DFT results

Task: estimate the DFT (PBE) result for the (001) surface of Ru2Pt (Immm) (8.2 Å film) (remark: doubtful: it includes the strain energy of another functional's geometry).
Answer: surface energy 3.2 J/m²

Q: What does DFT (PBEsol) give for the (0001) surface of hcp Pd (P63/mmc) (6.8 Å film)?
A: The surface energy is 1.6 J/m².
Experimentally, Pd (fcc, Fm-3m) has a mean surface energy of 2.1 J/m².